crystal & space group & system & experiment & functional & remark & result \\
\hline
BaMg$_3$Ga (1 0 0) & P2$_1$/m & - & - & r²SCAN & - & r²SCAN adsorption energy of H -0.59 eV; r²SCAN adsorption energy of O -2.28 eV; r2SCAN-calculated ΔΔE_ads(H − O) 1.69 eV \\
Dy3WO6(BO3) & P63 & - & - & r²SCAN & 4f moments left out & net magnetization 0.00 Bohr magnetons per atom \\
ThCr2Si2-type SrCo2Si2 & I4/mmm & - & - & r²SCAN & - & net magnetization 0.00 Bohr magnetons per atom \\
TmFeO3 & Pnma & - & saturation magnetisation = 0.014 T (orthorhombically distorted perovskite) & r2SCAN+U & 4f moments left out & site magnetic moment (max.) 3.93 Bohr magnetons; saturation magnetization 0.00 T; energy by which FM order is favored over the best competing order -202 meV per magnetic atom \\
ZnAlAsS & Pmn21 & - & - & r2SCAN+rVV10 & - & computed band gap E$_g$ 2.15 eV \\
In2GaP3 & I-4m2 & (116) surface & - & r²SCAN & - & ionisation energy 5.45 eV \\
BaIn4Se7 & Pmn21 & - & - & r2SCAN+rVV10 & - & bulk modulus K 25 GPa \\
Ta$_2$Mo$_3$ & I4/mmm & - & - & RPBE & - & hydrogen adsorption energy calculated with the RPBE functional -0.72 eV; DFT-RPBE OH adsorption energy -1.26 eV; E$_{ads}$(H) − E$_{ads}$(OH) (RPBE) 0.53 eV \\